Calculated properties

F6 K1 Li1 Rh1 in P312, No. 149 | GGA-PBEsol | average volume per atom: 15.2 A^3/atom
B1 Ba2 Ge2 Ir2(010) in C2/m, No. 12, 6.4 Å film | GGA-PBEsol | vacuum work function: 3.17 eV
H5 La2(110) in I4<sub>1</sub>/amd, No. 141, 5.8 Å film | HSE | calculated energy band gap: 0.00 eV
Sc3RuAg2 in P4/mmm, neutral Sc vacancy (14-fold site), 24-atom cell | HISS | average DOS within approximately ±0.4 eV of the Fermi level: 0.444 states/eV per atom
Lu2 O5 Ti1(001) in Cmcm, No. 63, 10.3 Å film | vdW-DF | electron affinity χ: 1.33 eV
Ba2 O6 Sr1 W1 in C2/m, No. 12 | GGA-PBEsol | calculated widest band gap in the vicinity of the Fermi level: 2.843 eV | calculated HOMO-LUMO energy gap ΔE<sub>HL</sub>: 2.843 eV
Al1 B1 Ta1 in C2/c, No. 15, gallium-for-boron substitution (GaB), 1 in 10 | MS0 (remark: doubtful: it includes the strain energy of another functional's geometry) | ΔE<sub>sub</sub>: 2.46 eV
PbO in P63mc, sheet, 2 layers | r2SCAN+rVV10 (remark: doubtful) | electron affinity χ: 2.36 eV
Ru1 Sn2 in I4/mcm, No. 140, osmium-for-ruthenium substitution (OsRu), 25% Os | r²SCAN | a: 6.392 Å | length of lattice vector c: 5.761 Å | mean dopant–neighbour distance over the 10 closest atoms: 2.814 Å | relative change in volume per atom: 0.255 %
Ba1 Co1 Fe1 P2 in I-4m2, No. 119, neutral barium vacancy (VBa), 25-atom cell | vdW-DF | average DOS within approximately ±0.4 eV of the Fermi level: 0.437 states/eV per atom
Co1 Cu1 H6 K2(11-20) in P-3m1, No. 164, 8.3 Å film | GGA-PBEsol | calculated energy band gap: 0.69 eV
O6 Ru1 Te1 Tl1(11-20) in P312, No. 149, 7.9 Å film | HISS | maximum site-projected spin moment: 1.790 μB
Ag2 Bi3 Na1 S8 Zr1 in C2/m, No. 12 | GGA-PBEsol | harmonic average of the effective mass of holes over crystal directions: 0.217 mₑ | Ag<sub>3</sub>Bi<sub>3</sub>ZrS<sub>8</sub>–Na<sub>3</sub>Bi<sub>3</sub>ZrS<sub>8</sub> mixing energy (R-3m endmembers as reference): 7.443 meV/atom
PuAs in Fm-3m, (001) surface, 11.5 Å film | r²SCAN | magnetic moment: 2.50 μB/atom
Ba6 Ni5 O15 in R32, No. 155, gallium-for-nickel substitution (GaNi) (site 2 of 3), 1 in 5 | PBEsol+U | total spin magnetic moment of the cell: 1 μB | maximum site-projected spin moment: 0.842 μB
S7 Se1 Sn2 Ta2 in P3m1, No. 156, arsenic-for-sulfur substitution (AsS) (site 1 of 7), 1 in 28 | optPBE-vdW | ΔE<sub>sub</sub>: 1.80 eV
Ge1 I6 Mn2 in P-31m, No. 162, freestanding sheet, 2 layers | rVV10 (remark: not the ground state) | electron affinity χ: 4.23 eV
Al1 Ga1 La1 Pd1(11-20) in R3m, No. 160, 4.2 Å film | BLYP (remark: doubtful: it includes the strain energy of another functional's geometry) | specific surface energy: 0.83 J/m2
Ag1 Au1 Cu2 in Pmmm, No. 47, neutral copper-on-silver antisite (CuAg), 32-atom cell | r²SCAN | average DOS within approximately ±0.4 eV of the Fermi level: 0.264 states/eV per atom
BaHfWN4 in P21/m | HSE | calculated widest band gap in the vicinity of the Fermi level: 3.012 eV | calculated HOMO-LUMO energy gap ΔE<sub>HL</sub>: 3.012 eV
AlB2-type CrB<sub>2</sub>(10-11), 3.9 Å film | TM | vacuum work function: 5.17 eV [experimental value: CrB2 (P6/mmm): work function = 3.36 eV (probably effective work function, thermionic emission)]
KV3Sb5 in P6/mmm, Bi substituting for Sb (6-fold site), 1 in 15 | rVV10 (remark: doubtful: it includes the strain energy of another functional's geometry) | ΔE<sub>sub</sub>: 0.64 eV
Mo2 Ta5(100) in I4/mmm, No. 139, 6.4 Å film | GGA-PBEsol | vacuum work function: 4.02 eV
La3Pt2NiZn3 in P-62m, neutral Pt vacancy, 27-atom cell | mBEEF | average DOS within approximately ±0.4 eV of the Fermi level: 0.679 states/eV per atom
C2 I3 N2 Rb1 in Pmmn, No. 59, tellurium-for-iodine substitution (TeI) (1-fold site), 1 in 12 | vdW-DF2 | total spin magnetic moment of the cell: 1.012 μB | maximum site-projected spin moment: 0.322 μB
H1 K1 Sn1(010) in P2<sub>1</sub>/m, No. 11, 9.2 Å film | HSE | E<sub>vac</sub> − E<sub>VBM</sub>: 3.17 eV
As1 Au2 K1 O4 in I-42m, No. 121 | r²SCAN | enthalpy of formation: -0.83 eV atom⁻¹
Ca2 O3 S3 Ti2 in Fmm2, No. 42 | HSE | calculated energy band gap: 1.61 eV
YScTa2O8 in C2, S substituting for O (site 4 of 4), 1 in 16 | AM05 (remark: doubtful: it includes the strain energy of another functional's geometry) | ΔE<sub>sub</sub>: 4.25 eV
NiAs-type TiSe in P63/mmc, Pd substituting for Ti, 1 in 18 | GGA-PBEsol | average DOS within approximately ±0.4 eV of the Fermi level: 0.679 states/eV per atom
Ge2 Si1 Ti3 Zr3(10-10) in P-62m, No. 189, 12.1 Å film | r2SCAN+SOC | vacuum work function: 3.52 eV
P1 Zr1 in R3m, No. 160 | OFR2 | average DOS within approximately ±0.4 eV of the Fermi level: 0.288 states/eV per atom